Q: What does rev-vdW-DF2 give for a 4-monolayer MoS2 film in the AbA/BcB/CaC/AbA configuration (stacking listed bottom to top, anions in uppercase) (remark: not checked against measurements)?
A: The VBM energy with the top-side vacuum level set to zero is -5.626 eV and the vacuum-aligned CBM (top-side vacuum reference) is -4.660 eV.

Q: What does optB86b-vdW give for AbA/CaC/AcA/CaC-stacked 4-layer WS2 (stacking listed bottom to top, anions in uppercase) (remark: not checked against measurements)?
A: The VBM energy with the top-side vacuum level set to zero is -5.354 eV and the vacuum-aligned CBM (top-side vacuum reference) is -4.216 eV.